Simulation summary

Within HSE06, SrCa₃Ag₈Al₈ (space group I4mm, #107) is found to have a DOS within ~0.4 eV of E_F of 0.425 states/eV per atom and an enthalpy of mixing ΔH_mix from the P4/nmm end members SrAg₂Al₂ and CaAg₂Al₂ of 0.504 meV/atom.

Pd_{Cu}⁰ (site 3 of 3) in PdCu₆ (space group R3̄m, #166) (28-atom simulation cell) was studied in r2SCAN+rVV10, where its DOS within ~0.4 eV of E_F equals 0.296 states/eV per atom.